PdFeAs (space group P4/nmm) by DFT (PBEsol) => mass density 9.66 g/cm³, energy relative to competing phases 34 meV per atom, DOS at the Fermi level 0.99 per eV per atom
LiCd2GaTe4 (space group I-42m) by r2SCAN+rVV10 => mass density 5.26 g/cm³, energy relative to competing phases 2 meV per atom, cohesive energy 2.78 eV per atom
V$_{4}$Si$_{4}$O$_{13}$ (space group P$\bar{1}$) by r2SCAN+U => mass density 3.68 g/cm³, energy relative to competing phases 78 meV per atom
V2O5 (space group Cm) by r2SCAN+rVV10 => mass density 3.44 g/cm³, energy relative to competing phases 41 meV per atom, cohesive energy 5.88 eV per atom; vs measured: V2O5 (Pmmn): cohesive energy = 5.56 eV per atom; V2O5 (rhombic, Pmmn): density = 3.357 g/cm³ (291 K)
Sr2ZnSiS5 (space group P21/c) by DFT (r2SCAN) => mass density 3.29 g/cm³, energy relative to competing phases 23 meV per atom, cohesive energy 4.33 eV per atom
BaY2SnSe6 (space group Ima2) by DFT (r2SCAN) => mass density 5.49 g/cm³, energy relative to competing phases 24 meV per atom, cohesive energy 4.59 eV per atom
MnCrTiC (space group P4/nmm) by DFT (r2SCAN) => mass density 5.77 g/cm³, energy relative to competing phases 53 meV per atom, cohesive energy 5.19 eV per atom, DOS at the Fermi level 0.35 per eV per atom
ZrSb (space group Fm$\bar{3}$m) by r2SCAN+rVV10 => mass density 7.16 g/cm³, energy relative to competing phases 138 meV per atom, cohesive energy 5.09 eV per atom, DOS at the Fermi level 0.64 per eV per atom
BiSc$_{2}$ (space group P4/nmm) by r2SCAN+rVV10 => mass density 6.82 g/cm³, energy relative to competing phases -28 meV per atom, cohesive energy 4.34 eV per atom, DOS at the Fermi level 0.63 per eV per atom
SiBi (space group P6$_{3}$/mmc) by DFT (r2SCAN) => mass density 6.19 g/cm³, cohesive energy 3.24 eV per atom
PdOsLu (space group P1) by DFT (r2SCAN) => mass density 14.83 g/cm³, energy relative to competing phases 81 meV per atom, cohesive energy 6.12 eV per atom, DOS at the Fermi level 0.67 per eV per atom
Sc$_{2}$Se$_{3}$ (space group Fddd) by DFT (r2SCAN) => mass density 4.47 g/cm³, energy relative to competing phases -100 meV per atom, cohesive energy 5.10 eV per atom; vs measured: density = 4.55 g/cm³ (Sc2S3 type, orthorhombic, 298 K), cohesive energy = 4.91 eV per atom (heats of formation)
V$_{2}$HfO$_{5}$ (space group Cmcm) by r2SCAN+U+rVV10 => mass density 6.14 g/cm³, energy relative to competing phases 61 meV per atom
LaAuRuO4 (space group P2/c) by DFT (r2SCAN) => mass density 7.33 g/cm³, energy relative to competing phases 207 meV per atom, cohesive energy 5.32 eV per atom, DOS at the Fermi level 0.07 per eV per atom
Ga$_{2}$Ag$_{3}$P$_{3}$ (space group P$\bar{4}$) by r2SCAN+rVV10 => mass density 6.03 g/cm³, energy relative to competing phases 100 meV per atom, cohesive energy 3.44 eV per atom, DOS at the Fermi level 0.18 per eV per atom
BiTlO$_{4}$ (space group Pmc2$_{1}$) by DFT (r2SCAN) => mass density 9.02 g/cm³, energy relative to competing phases 117 meV per atom, cohesive energy 3.38 eV per atom
Ga$_{2}$PdCo (space group Fm$\bar{3}$m) by DFT (r2SCAN) => mass density 9.37 g/cm³, energy relative to competing phases 95 meV per atom, cohesive energy 3.95 eV per atom, DOS at the Fermi level 0.28 per eV per atom
MoK$_{4}$O$_{4}$ (space group P$\bar{4}$2$_{1}$c) by DFT (r2SCAN) => mass density 3.23 g/cm³, energy relative to competing phases 64 meV per atom, cohesive energy 4.01 eV per atom
AuMn$_{3}$Zr$_{2}$ (space group P6$_{3}$/mmc) by DFT (r2SCAN) => mass density 8.56 g/cm³, energy relative to competing phases -7 meV per atom, cohesive energy 4.39 eV per atom, DOS at the Fermi level 0.64 per eV per atom
Al$_{19}$Mn$_{7}$ (space group P$\bar{3}$m1) by DFT (r2SCAN) => mass density 3.88 g/cm³, energy relative to competing phases 34 meV per atom, cohesive energy 3.69 eV per atom, DOS at the Fermi level 0.37 per eV per atom
GdNbSiN4 (space group Ama2) by r2SCAN+rVV10 => mass density 6.21 g/cm³, energy relative to competing phases 216 meV per atom, cohesive energy 6.30 eV per atom
MoBe2C2 (space group P63/mmc) by DFT (r2SCAN) => mass density 5.68 g/cm³, energy relative to competing phases 4 meV per atom, cohesive energy 5.93 eV per atom
Bi$_{2}$GeSe$_{5}$ (space group P2$_{1}$/m) by r2SCAN+rVV10 => mass density 6.57 g/cm³, energy relative to competing phases 40 meV per atom, cohesive energy 3.18 eV per atom, DOS at the Fermi level 0.02 per eV per atom
Hf$_{2}$Au$_{2}$O$_{5}$ (space group P2$_{1}$/c) by DFT (r2SCAN) => mass density 11.80 g/cm³, energy relative to competing phases 117 meV per atom, cohesive energy 6.20 eV per atom, DOS at the Fermi level 0.18 per eV per atom